Simulation summary

## NaIr2 in #227
HISS results
lowest optical phonon frequency at Γ (imaginary shown as negative): -53.80 cm^-1

## Mg3Zn3S2Se4 in #8, +2% uniaxial strain along [010]
r2SCAN results
lowest optical phonon frequency at Γ (imaginary shown as negative): 55.34 cm^-1

## BiSb3P4Te4 in #1
MACE-MPA-0+D3(BJ) (machine-learned potential) results
lowest optical phonon frequency at Γ (imaginary shown as negative): 27.27 cm^-1

## BaCa2Al in #123
PBEsol results
lowest optical phonon frequency at Γ (imaginary shown as negative): 52.03 cm^-1

## PbCdS2 in R-3m
PBEsol results
lowest optical phonon frequency at Γ (imaginary shown as negative): 66.78 cm^-1

## BaBe2Sb2 in #139
MACE-MPA-0 (machine-learned potential) results
lowest optical phonon frequency at Γ (imaginary shown as negative): 43.14 cm^-1

## ordered LiCl0.5I0.5 in #122, +3% biaxial strain in the (001) plane, other dimensions held
PBEsol results
lowest optical phonon frequency at Γ (imaginary shown as negative): 56.47 cm^-1
mean high-frequency relative permittivity: 2.936
zero-frequency electronic refractive index (directional average): 1.714
linear birefringence (e-ray index minus o-ray index): 0.006

## ordered Na0.5Li0.5AuF4 in #12, +1.2% biaxial strain in the (001) plane
HSE06 results
lowest optical phonon frequency at Γ (imaginary shown as negative): -94.20 cm^-1

## Sc2GeSe in #194, on the lattice of Sc2GeTe
HSE06 results
lowest optical phonon frequency at Γ (imaginary shown as negative): 51.86 cm^-1

## CaPbO3 in #148, on the lattice of CaSnO3
r2SCAN results
lowest optical phonon frequency at Γ (imaginary shown as negative): 104.6 cm^-1
mean high-frequency relative permittivity: 4.244
zero-frequency electronic refractive index (directional average): 2.060
linear birefringence (e-ray index minus o-ray index): -0.132

## ZrAu2Al in #225
PBEsol results
lowest optical phonon frequency at Γ (imaginary shown as negative): 82.23 cm^-1

## ordered GaP0.5As0.25Sb0.25 in #156, +1% uniaxial strain along [1-100]
SG4 results
lowest optical phonon frequency at Γ (imaginary shown as negative): 37.83 cm^-1

## Cd3Pt4Li in I4/mmm
HSE06 results
lowest optical phonon frequency at Γ (imaginary shown as negative): 68.74 cm^-1

## rutile VO2 in #136
SevenNet-0 (machine-learned potential) results
remark: doubtful: it relaxed to a cell whose proportions differ from the given one's by over 8%
lowest optical phonon frequency at Γ (imaginary shown as negative): -65.87 cm^-1

## SrH2CaO2BrCl in #8
PBEsol results
lowest optical phonon frequency at Γ (imaginary shown as negative): 68.28 cm^-1
mean high-frequency relative permittivity: 3.018
zero-frequency electronic refractive index (directional average): 1.737

## Sc2O3 in #194
HSE06 results
lowest optical phonon frequency at Γ (imaginary shown as negative): 105.2 cm^-1

## SiSe2F5 in #12, +1.5% shear strain between [100] and [010]
r2SCAN+D3(BJ) results
lowest optical phonon frequency at Γ (imaginary shown as negative): 48.87 cm^-1

## Sc2GaP in #63
PBEsol results
lowest optical phonon frequency at Γ (imaginary shown as negative): 78.67 cm^-1

## TiNbCoSi2 in I-4m2, at 5 GPa
r2SCAN results
lowest optical phonon frequency at Γ (imaginary shown as negative): 97.86 cm^-1

## YRhC2 in #38, +2% uniaxial strain along [010], other dimensions held
r2SCAN results
lowest optical phonon frequency at Γ (imaginary shown as negative): 144.2 cm^-1

## MgYZn2Al in #119, on the lattice of MgYZn2In
PBEsol results
lowest optical phonon frequency at Γ (imaginary shown as negative): 95.32 cm^-1

## Pt2Ni4Al3Ge3 in I4/mmm
PBEsol results
lowest optical phonon frequency at Γ (imaginary shown as negative): -48.05 cm^-1

## ordered Ti0.5Zr0.5S0.5Se1.5 in #156
r2SCAN+D3(BJ) results
lowest optical phonon frequency at Γ (imaginary shown as negative): 21.59 cm^-1

## Zr2Sn in #140
HISS results
lowest optical phonon frequency at Γ (imaginary shown as negative): 63.74 cm^-1